Simulation summary

With r²SCAN with HSE06's shift, we obtain for amorphous aluminum barium oxide (Ba/(Al+Ba) = 0.4) (remark: a learned potential made the glass) a theoretical E$_{g}$ (Tauc) of 4.96 eV and an index of refraction (n) for 633 nm light of 1.726.
With r²SCAN+rVV10, we obtain for amorphous Te-Si-S (32 at.% Si and 15 at.% S, balance Te) (remark: a learned potential made the glass) a mass density (ρ) of 3.880 g/cm^3, an elastic modulus (E) of 14.7 GPa, a CN_avg of 2.68, a mean bond length of 2.460 Å and an E$_{form}$ of -0.120 eV/atom.
Calculations on amorphous ZrAlHfON (18.4 at.% Zr, 11.9 at.% Al, 8 at.% Hf, 43.8 at.% O and 17.9 at.% N) with DFT-r2SCAN (remark: a learned potential made the glass) yield a static relative permittivity of 22.1.
Calculations on amorphous zinc tin gallium oxide (Sn/(Zn+Sn+Ga) = 0.38, Ga/(Zn+Sn+Ga) = 0.19) with r²SCAN with HSE06's shift (remark: a learned potential made the glass) yield an index of refraction (n) for 633 nm light of 2.049.
Calculations on amorphous yttrium titanium oxide (Ti/(Y+Ti) = 0.3) with DFT-r2SCAN (remark: a learned potential made the glass) yield a static relative permittivity of 20.5.
With DFT-r2SCAN, we obtain for amorphous Ge-S-Te (40 at.% S and 17 at.% Te, balance Ge) (remark: a learned potential made the glass) a static relative permittivity of 15.5.
Calculations on amorphous zinc gallium silicon indium oxide (Ga/(Zn+Ga+Si+In) = 0.25, Si/(Zn+Ga+Si+In) = 0.25, In/(Zn+Ga+Si+In) = 0.14) with r²SCAN with HSE06's shift (remark: a learned potential made the glass) yield an index of refraction (n) for 633 nm light of 1.824.
With r²SCAN with HSE06's shift, we obtain for amorphous germanium tungsten titanium bismuth oxide (W/(Ge+W+Ti+Bi) = 0.21, Ti/(Ge+W+Ti+Bi) = 0.09, Bi/(Ge+W+Ti+Bi) = 0.06) (remark: a learned potential made the glass) a theoretical E$_{g}$ (Tauc) of 4.49 eV and an index of refraction (n) for 633 nm light of 1.750.
Calculations on amorphous Si50As20Te30 with r²SCAN with HSE06's shift (remark: a learned potential made the glass; this method failed a lab check: Tauc gap, between like materials) yield a theoretical E$_{g}$ (Tauc) of 1.09 eV.
With r²SCAN with HSE06's shift, we obtain for amorphous Se-Ge (49 at.% Ge, balance Se) (remark: a learned potential made the glass; this method failed a lab check: Tauc gap, between like materials) a theoretical E$_{g}$ (Tauc) of 0.900 eV.
Calculations on amorphous SiZrAlON (26.8 at.% Si, 8.9 at.% Zr, 4.9 at.% Al, 20.2 at.% O and 39.2 at.% N) with DFT-r2SCAN (remark: a learned potential made the glass) yield a static relative permittivity of 12.1.
With r²SCAN with HSE06's shift, we obtain for amorphous indium silicon tungsten oxide (Si/(In+Si+W) = 0.21, W/(In+Si+W) = 0.15) (remark: a learned potential made the glass) a theoretical E$_{g}$ (Tauc) of 3.66 eV and an index of refraction (n) for 633 nm light of 1.967.
Calculations on amorphous La59Al32Si9 oxide with DFT-r2SCAN (remark: a learned potential made the glass) yield an E$_{form}$ of -3.451 eV/atom.
Calculations on amorphous Si52B37Mg11 oxide with r²SCAN+rVV10 (remark: a learned potential made the glass) yield a mass density (ρ) of 2.116 g/cm^3, an elastic modulus (E) of 47.8 GPa, an average coordination number of the cations of 3.70, a mean bond length of 1.598 Å and an E$_{form}$ of -2.80 eV/atom.
Calculations on amorphous Si78Y22 oxynitride with 7% N with DFT-HSE06 (remark: a learned potential made the glass) yield a theoretical band gap including tail states of 5.08 eV.
Calculations on amorphous Sn46Si21In18Zn15 oxide with r²SCAN+rVV10 (remark: a learned potential made the glass) yield a mass density (ρ) of 5.588 g/cm^3, an elastic modulus (E) of 100 GPa, an average coordination number of the cations of 5.13, a mean bond length of 1.996 Å and an E$_{form}$ of -1.99 eV/atom.